| Compound | Space group | System | Theory | Remark | ΔE_f [eV] |
|---|---|---|---|---|---|
| cubic ScNi4Cu | F-43m | neutral Sc_Cu defect, 24-site supercell, all Δμ = 0 relative to the elemental phases | HSE06 hybrid DFT | doubtful: it includes the strain energy of another functional's geometry | -1.48 |
| cubic Na16Ba6N | Im-3m | neutral H_i defect, 46-site supercell, all Δμ = 0 relative to the elemental phases | r2SCAN+D4 | - | -0.86 |
| orthorhombic Si4CGe3 | Pmm2 | neutral Si_Ge defect (site 2 of 2), 32-site supercell, all Δμ = 0 relative to the elemental phases | r2SCAN meta-GGA | - | -0.02 |
| monoclinic WMoS3Te | Pm | neutral Te_Mo defect (next to 5 S and 1 Te), 24-site supercell, all Δμ = 0 relative to the elemental phases | r2SCAN+D3(BJ) | - | 6.16 |
| trigonal HfTa5C6 | P-3m1 | neutral V_C defect (site 2 of 3), 48-site supercell, all Δμ = 0 relative to the elemental phases | PET-OMAD-S (machine-learned potential) | - | 0.49 |
| monoclinic V2Al3 | C2/m | neutral Vac_V defect, 30-atom supercell, V-rich conditions | DFT (PBEsol) | - | 1.98 |
| tetragonal AlB4N4As | I-4m2 | neutral Al_As defect, 50-site supercell, all Δμ = 0 relative to the elemental phases | DFT-LDA | doubtful: it includes the strain energy of another functional's geometry | 0.57 |
| MgZnO2 | P63mc | neutral O vacancy (next to 3 Mg and 1 Zn), 32-atom cell, from the pure elements | DFT (PBEsol) | - | 5.36 |
| tetragonal In4Sb3Se | I-42m | neutral In_Sb defect (site 1 of 2), 32-site supercell, all Δμ = 0 relative to the elemental phases | DFT-LDA | doubtful: it includes the strain energy of another functional's geometry | -0.14 |
| rhombohedral UCaO4 | R-3m | neutral V_Ca defect, 24-site supercell, all Δμ = 0 relative to the elemental phases | r2SCAN meta-GGA | - | 10.91 |
| rhombohedral K2MgC2O6 | R-3m | neutral H_i defect, 33-site supercell, all Δμ = 0 relative to the elemental phases | DFT (PBEsol) | - | 2.58 |
| tetragonal YNiB4 | I4/mmm | neutral V_Y defect (site 2 of 2), 24-site supercell, all Δμ = 0 relative to the elemental phases | HSE06 hybrid DFT | doubtful: it includes the strain energy of another functional's geometry | 5.27 |
| trigonal TaNbCN | P3m1 | neutral V_Ta defect (next to 3 C and 3 N), 48-site supercell, all Δμ = 0 relative to the elemental phases | SCAN+rVV10 | doubtful: it includes the strain energy of another functional's geometry | 3.45 |
| tetragonal CoPd5As | P4/mmm | neutral As_i defect, 28-site supercell, all Δμ = 0 relative to the elemental phases | r2SCAN meta-GGA | - | 0.71 |
| triclinic CaRhAl11 | P-1 | neutral V_Al defect (next to 9 Al, 2 Ca and 1 Rh), 26-site supercell, all Δμ = 0 relative to the elemental phases | HSE06 hybrid DFT | doubtful: it includes the strain energy of another functional's geometry | 0.54 |
| monoclinic MgCd2Zn5O8 | Pm | neutral V_Zn defect (site 3 of 5), 32-site supercell, all Δμ = 0 relative to the elemental phases | r2SCAN+D3(BJ)-ATM | - | 6.44 |
| tetragonal ScAgCr2O8 | I-4m2 | neutral V_O defect (2-fold site), 36-site supercell, all Δμ = 0 relative to the elemental phases | r2SCAN meta-GGA | doubtful | 1.93 |
| NbSn3S8 | - | neutral Nb_Sn defect (site 1 of 2) in a sheet, 36-site supercell, all Δμ = 0 relative to the elemental phases | HSE06 hybrid DFT | doubtful: it includes the strain energy of another functional's geometry | -2.44 |
| tetragonal RuPt2Ni2Al5 | P4mm | neutral Pt_Ni defect (14-fold site), 40-site supercell, all Δμ = 0 relative to the elemental phases | PET-OMat-S (machine-learned potential) | - | -0.69 |
| monoclinic PdAgS4 | P2/c | neutral V_Pd defect, 24-site supercell, all Δμ = 0 relative to the elemental phases | r2SCAN+SOC | doubtful: it includes the strain energy of another functional's geometry | 2.08 |
| triclinic CdZnSeTe | P1 | neutral V_Zn defect (site 1 of 4), 32-site supercell, all Δμ = 0 relative to the elemental phases | BEEF-vdW | doubtful: it includes the strain energy of another functional's geometry | 1.93 |
| tetragonal Ti2NbSn | P4/mmm | neutral Ti_Sn defect, 32-site supercell, all Δμ = 0 relative to the elemental phases | r2SCAN+SOC | - | 1.82 |
| tetragonal Ti2W | I4/mmm | neutral B_i defect, 27-atom supercell, Ti-rich conditions | r2SCAN+rVV10+SOC | doubtful: it includes the strain energy of another functional's geometry | -0.17 |
| Pd5AuIn6 | P2/m | neutral Au-on-Pd antisite (site 1 of 3), 24-atom cell, from the pure elements | HSE06 hybrid DFT | doubtful: it includes the strain energy of another functional's geometry | 1.29 |
| monoclinic MgZn5O6 | C2/m | neutral V_O defect (next to 6 Zn), 36-site supercell, all Δμ = 0 relative to the elemental phases | TM | doubtful: it includes the strain energy of another functional's geometry | 4.22 |
| La2Pd3AuP4 | P-4m2 | neutral Au-on-Pd antisite (4-fold site), 40-atom cell, from the pure elements | vdW-DF2 | doubtful: it includes the strain energy of another functional's geometry | 1.26 |
| tetragonal Pd12CuSb3 | P4/mmm | neutral Sb_Pd defect (site 4 of 5), 32-site supercell, all Δμ = 0 relative to the elemental phases | r2SCAN+SOC | doubtful: it includes the strain energy of another functional's geometry | 0.02 |
| triclinic In7PAsSb5 | P1 | neutral As_Sb defect (site 3 of 5), 28-site supercell, all Δμ = 0 relative to the elemental phases | DFT-LDA | doubtful: it includes the strain energy of another functional's geometry | -0.02 |
| tetragonal RuRh2NiAl4 | P4mm | neutral V_Rh defect (8-fold site), 32-site supercell, all Δμ = 0 relative to the elemental phases | rev-vdW-DF2 | doubtful: it includes the strain energy of another functional's geometry | 2.43 |
| triclinic Ge2Bi2Te5 | P1 | neutral Bi_Te defect (site 5 of 10), 36-site supercell, all Δμ = 0 relative to the elemental phases | HSE06 hybrid DFT | doubtful: it includes the strain energy of another functional's geometry | 1.14 |
| rhombohedral La2Rh3Zn | R-3m | neutral V_Rh defect, 24-site supercell, all Δμ = 0 relative to the elemental phases | r2SCAN+SOC | - | 1.84 |
| SnGeTe3 | P-31m | neutral Sn vacancy, 30-atom cell, from the pure elements | optB86b-vdW | doubtful: it includes the strain energy of another functional's geometry | 1.85 |